Calculated properties

Within PBEsol, ZrNb3C4 (R-3m, No. 166) is found to have an electrical resistivity due to phonon scattering at room temperature along the least resistive direction of 25.69 μΩ cm, a ratio of the resistivity along the least conductive direction to that along the most conductive of 1.02, a Ziman resistivity ρ_e-ph at T = 77 K of 2.54 μΩ cm, a phonon-limited temperature coefficient of resistivity α (300 K) of 0.434 % per K, a τ_Drude(300 K) of 6.0 fs and an unscreened plasma energy ħω_p calculated with the PBEsol functional of 5.62 eV. gamma-molybdenum monocarbide (P-6m2, No. 187) was studied in r2SCAN, where its electrical resistivity due to phonon scattering at room temperature along the least resistive direction equals 7.78 μΩ cm. Within r2SCAN, Sc5Sn4 (Cmce, No. 64) is found to have an electrical resistivity due to phonon scattering at room temperature along the least resistive direction of 30.68 μΩ cm. TaMoN (P4/nmm, No. 129) was studied in PBEsol, where its electrical resistivity due to phonon scattering at room temperature along the least resistive direction equals 8.09 μΩ cm, its ratio of the resistivity along the least conductive direction to that along the most conductive equals 6.03, its Ziman resistivity ρ_e-ph at T = 77 K equals 1.55 μΩ cm, its phonon-limited temperature coefficient of resistivity α (300 K) equals 0.386 % per K, its τ_Drude(300 K) equals 13.6 fs and its unscreened plasma energy ħω_p calculated with the PBEsol functional equals 5.68 eV. La2Al7 (P-3m1, No. 164) was studied in r2SCAN, where its electrical resistivity due to phonon scattering at room temperature along the least resistive direction equals 22.38 μΩ cm. Pd5AlI2 (I4/mmm, No. 139) was studied in PBEsol, where its electrical resistivity due to phonon scattering at room temperature along the least resistive direction equals 44.38 μΩ cm, its ratio of the resistivity along the least conductive direction to that along the most conductive equals 2.87, its Ziman resistivity ρ_e-ph at T = 77 K equals 11.72 μΩ cm, its phonon-limited temperature coefficient of resistivity α (300 K) equals 0.346 % per K, its τ_Drude(300 K) equals 17.9 fs and its unscreened plasma energy ħω_p calculated with the PBEsol functional equals 2.20 eV. V5B6 (Cmmm, No. 65) was studied in PBEsol, where its electrical resistivity due to phonon scattering at room temperature along the least resistive direction equals 10.03 μΩ cm, its ratio of the resistivity along the least conductive direction to that along the most conductive equals 1.42, its Ziman resistivity ρ_e-ph at T = 77 K equals 0.40 μΩ cm, its phonon-limited temperature coefficient of resistivity α (300 K) equals 0.494 % per K, its τ_Drude(300 K) equals 24.2 fs and its unscreened plasma energy ħω_p calculated with the PBEsol functional equals 4.22 eV. Mg5In3 (Fmmm) was studied in r2SCAN, where its electrical resistivity due to phonon scattering at room temperature along the least resistive direction equals 6.61 μΩ cm. dinickel nitride (P4/mmm, No. 123) was studied in PBEsol, where its electrical resistivity due to phonon scattering at room temperature along the least resistive direction equals 31.64 μΩ cm, its ratio of the resistivity along the least conductive direction to that along the most conductive equals 1.68, its Ziman resistivity ρ_e-ph at T = 77 K equals 6.71 μΩ cm, its phonon-limited temperature coefficient of resistivity α (300 K) equals 0.385 % per K, its τ_Drude(300 K) equals 4.6 fs and its unscreened plasma energy ħω_p calculated with the PBEsol functional equals 4.96 eV. Sr3Zn4 (Immm, No. 71) (spin-orbit: if heavy) was studied in r2SCAN, where its electrical resistivity due to phonon scattering at room temperature along the least resistive direction equals 32.35 μΩ cm, its ratio of the resistivity along the least conductive direction to that along the most conductive equals 1.88, its r2SCAN Ziman electron-phonon resistivity at 77 K, SOC-corrected where applicable equals 9.03 μΩ cm, its phonon-limited TCR at room temperature (r2SCAN, including any SOC correction) equals 0.343 % per K, its Drude relaxation time at room temperature (r2SCAN, with any spin-orbit correction) equals 7.1 fs and its plasma energy ħω_p calculated with r2SCAN, including any SOC shift equals 4.00 eV. LiLa2Ni4Ge3 (P-4m2, No. 115) was studied in r2SCAN, where its electrical resistivity due to phonon scattering at room temperature along the least resistive direction equals 56.09 μΩ cm. Hf5N4 (P-3m1, No. 164) was studied in r2SCAN, where its electrical resistivity due to phonon scattering at room temperature along the least resistive direction equals 26.86 μΩ cm. Within PBEsol, Y2MgAg3 (P-3m1) is found to have an electrical resistivity due to phonon scattering at room temperature along the least resistive direction of 58.89 μΩ cm, a ratio of the resistivity along the least conductive direction to that along the most conductive of 1.23, a Ziman resistivity ρ_e-ph at T = 77 K of 15.30 μΩ cm, a phonon-limited temperature coefficient of resistivity α (300 K) of 0.341 % per K, a τ_Drude(300 K) of 6.3 fs and an unscreened plasma energy ħω_p calculated with the PBEsol functional of 3.39 eV. SrPd4As2 (Cmmm, No. 65) (spin-orbit: if heavy) was studied in r2SCAN, where its electrical resistivity due to phonon scattering at room temperature along the least resistive direction equals 46.00 μΩ cm, its ratio of the resistivity along the least conductive direction to that along the most conductive equals 1.11, its r2SCAN Ziman electron-phonon resistivity at 77 K, SOC-corrected where applicable equals 10.52 μΩ cm, its phonon-limited TCR at room temperature (r2SCAN, including any SOC correction) equals 0.343 % per K, its Drude relaxation time at room temperature (r2SCAN, with any spin-orbit correction) equals 5.6 fs and its plasma energy ħω_p calculated with r2SCAN, including any SOC shift equals 4.25 eV. Within PBEsol, Pd5BiSe2 (I4/mmm, No. 139) is found to have an electrical resistivity due to phonon scattering at room temperature along the least resistive direction of 37.22 μΩ cm, a ratio of the resistivity along the least conductive direction to that along the most conductive of 3.32, a Ziman resistivity ρ_e-ph at T = 77 K of 10.32 μΩ cm, a phonon-limited temperature coefficient of resistivity α (300 K) of 0.344 % per K, a τ_Drude(300 K) of 5.8 fs and an unscreened plasma energy ħω_p calculated with the PBEsol functional of 4.15 eV. Within r2SCAN, Ti2GaN (P63/mmc) is found to have an electrical resistivity due to phonon scattering at room temperature along the least resistive direction of 21.00 μΩ cm. Mg2Ag (I4/mmm, No. 139) was studied in r2SCAN, where its electrical resistivity due to phonon scattering at room temperature along the least resistive direction equals 4.47 μΩ cm. Within r2SCAN, TiRh2 (Pnma, No. 62) is found to have an electrical resistivity due to phonon scattering at room temperature along the least resistive direction of 62.26 μΩ cm. Within PBEsol, ErNi4As2 (P4_2/mnm, No. 136) is found to have an electrical resistivity due to phonon scattering at room temperature along the least resistive direction of 19.03 μΩ cm, a ratio of the resistivity along the least conductive direction to that along the most conductive of 2.53, a Ziman resistivity ρ_e-ph at T = 77 K of 4.71 μΩ cm, a phonon-limited temperature coefficient of resistivity α (300 K) of 0.365 % per K, a τ_Drude(300 K) of 18.5 fs and an unscreened plasma energy ħω_p calculated with the PBEsol functional of 2.88 eV. Nb3Mo3Al2 (Pmm2, No. 25) (spin-orbit: if heavy) was studied in r2SCAN, where its electrical resistivity due to phonon scattering at room temperature along the least resistive direction equals 99.17 μΩ cm, its ratio of the resistivity along the least conductive direction to that along the most conductive equals 1.22, its r2SCAN Ziman electron-phonon resistivity at 77 K, SOC-corrected where applicable equals 16.06 μΩ cm, its phonon-limited TCR at room temperature (r2SCAN, including any SOC correction) equals 0.366 % per K, its Drude relaxation time at room temperature (r2SCAN, with any spin-orbit correction) equals 4.4 fs and its plasma energy ħω_p calculated with r2SCAN, including any SOC shift equals 3.18 eV. Within r2SCAN, L12 MgAg3 is found to have an electrical resistivity due to phonon scattering at room temperature along the least resistive direction of 3.02 μΩ cm. La2Cu2Ga (Immm, No. 71) was studied in r2SCAN, where its electrical resistivity due to phonon scattering at room temperature along the least resistive direction equals 128.48 μΩ cm. α-Sr2VO4 (I4/mmm, No. 139) was studied in PBEsol, where its electrical resistivity due to phonon scattering at room temperature along the least resistive direction equals 26.83 μΩ cm. Sc4S3 (R-3m) was studied in r2SCAN, where its electrical resistivity due to phonon scattering at room temperature along the least resistive direction equals 82.46 μΩ cm.